{"formula": "glassy Hf₀.₆₂Zr₀.₃₈O₀.₈₅₈N₀.₇₆₁", "xc": "r2SCAN with HSE06's shift", "remark": "a learned potential made the glass", "computed Tauc gap [eV]": 2.92, "n (λ = 633 nm)": 2.512}
{"formula": "glassy 39.1Al₂O₃-37.7HfO₂-17.4SiO₂-5.8Y₂O₃ (mol%)", "xc": "r2SCAN+rVV10", "remark": "a learned potential made the glass", "mass density [g/cm3]": 5.257, "E [GPa]": 141, "⟨CN_cation⟩": 5.20, "mean bond distance [Å]": 1.944, "formation energy [eV/atom]": -3.38}
{"formula": "glassy 64ZnO-20ZrO₂-16SnO₂ (mol%)", "xc": "r2SCAN with HSE06's shift", "remark": "a learned potential made the glass", "n (λ = 633 nm)": 2.061}
{"formula": "amorphous Hf82Al10Mg8 oxynitride with 15% N", "xc": "r²SCAN", "remark": "a learned potential made the glass", "ε_s": 18.9}
{"formula": "glassy As₄₂Te₅₈", "xc": "r2SCAN+D3", "remark": "a learned potential made the glass", "formation energy [eV/atom]": 0.112}
{"formula": "glassy Al₀.₈₉La₀.₁₁O₀.₇₀₄N₀.₅₃₁", "xc": "r2SCAN with HSE06's shift", "remark": "a learned potential made the glass", "n (λ = 633 nm)": 1.935}
{"formula": "amorphous Si57La37Ge6 oxide", "xc": "r2SCAN+rVV10", "remark": "a learned potential made the glass", "mass density [g/cm3]": 4.178, "E [GPa]": 69.8, "⟨CN_cation⟩": 5.17, "mean bond distance [Å]": 2.092, "formation energy [eV/atom]": -3.22}
{"formula": "glassy 58.2HfO₂-36ZrO₂-5.8Ta₂O₅ (mol%)", "xc": "r2SCAN+rVV10", "remark": "a learned potential made the glass", "mass density [g/cm3]": 7.945, "E [GPa]": 143, "⟨CN_cation⟩": 6.40, "mean bond distance [Å]": 2.103, "formation energy [eV/atom]": -3.62}
{"formula": "glassy 68.4SiO₂-31.6Al₂O₃ (mol%)", "xc": "r2SCAN with HSE06's shift", "remark": "a learned potential made the glass", "computed Tauc gap [eV]": 6.23, "n (λ = 633 nm)": 1.548}
{"formula": "glassy 38.9Al₂O₃-31.9SiO₂-29.2CaO (mol%)", "xc": "r²SCAN", "remark": "a learned potential made the glass", "ε_s": 8.52}
{"formula": "a-Co₆₆Nb₁₈Ta₁₆", "xc": "r²SCAN", "remark": "a learned potential made the glass", "mass density [g/cm3]": 10.69, "mean coordination number": 12.4, "mean bond distance [Å]": 2.656, "formation energy [eV/atom]": 0.0515}
{"formula": "amorphous Si56B25P10Li9 oxide", "xc": "r²SCAN", "remark": "a learned potential made the glass", "ε_s": 4.06}
{"formula": "glassy Si₀.₆₆Zr₀.₁₉Mg₀.₁₅O₁.₀₂₃N₀.₅₅₁", "xc": "r2SCAN with HSE06's shift", "remark": "a learned potential made the glass", "computed Tauc gap [eV]": 4.11, "n (λ = 633 nm)": 1.874}
{"formula": "amorphous Sn31Zn30Mg24Ga15 oxide", "xc": "r2SCAN with HSE06's shift", "remark": "a learned potential made the glass", "n (λ = 633 nm)": 1.967}
{"formula": "glassy 40.4ZrO₂-29.5HfO₂-20.8TiO₂-9.3La₂O₃ (mol%)", "xc": "r2SCAN with HSE06's shift", "remark": "a learned potential made the glass", "computed Tauc gap [eV]": 4.42, "n (λ = 633 nm)": 2.179}
{"formula": "a-Co₅₆Zr₂₀B₂₄", "xc": "r²SCAN", "remark": "a learned potential made the glass", "mass density [g/cm3]": 7.659, "mean coordination number": 11.6, "mean bond distance [Å]": 2.525, "formation energy [eV/atom]": -0.169}
{"formula": "amorphous Y68Ti18La14 oxide", "xc": "r2SCAN with HSE06's shift", "remark": "a learned potential made the glass", "computed Tauc gap [eV]": 4.73, "n (λ = 633 nm)": 2.048}
{"formula": "amorphous Al50Hf39Sc11 oxynitride with 47% N", "xc": "r2SCAN+rVV10", "remark": "a learned potential made the glass", "mass density [g/cm3]": 6.334, "E [GPa]": 157, "⟨CN_cation⟩": 4.92, "mean bond distance [Å]": 2.007, "formation energy [eV/atom]": -2.51}
{"formula": "glassy Hf₀.₅Y₀.₅O₁.₃₈₄N₀.₂₄₄", "xc": "r²SCAN", "remark": "a learned potential made the glass", "ε_s": 20.0}
{"formula": "amorphous Hf60Al16Zr16La8 oxide", "xc": "r2SCAN+rVV10", "remark": "a learned potential made the glass", "mass density [g/cm3]": 7.707, "E [GPa]": 142, "⟨CN_cation⟩": 6.18, "mean bond distance [Å]": 2.110, "formation energy [eV/atom]": -3.65}
{"formula": "amorphous Ta60La40 oxide", "xc": "r2SCAN+rVV10", "remark": "a learned potential made the glass", "mass density [g/cm3]": 7.353, "E [GPa]": 90.4, "⟨CN_cation⟩": 6.52, "mean bond distance [Å]": 2.225, "formation energy [eV/atom]": -3.37}
{"formula": "amorphous Ta52Ba19Ti17Nb12 oxide", "xc": "r2SCAN with HSE06's shift", "remark": "a learned potential made the glass", "computed Tauc gap [eV]": 4.38, "n (λ = 633 nm)": 2.083}
{"formula": "amorphous Hf53Ta36Ti11 oxide", "xc": "r2SCAN with HSE06's shift", "remark": "a learned potential made the glass", "computed Tauc gap [eV]": 4.59, "n (λ = 633 nm)": 2.143}
{"formula": "amorphous Co66B20P14", "xc": "r²SCAN", "remark": "a learned potential made the glass", "mass density [g/cm3]": 7.735, "mean coordination number": 11.5, "mean bond distance [Å]": 2.368, "formation energy [eV/atom]": -0.113}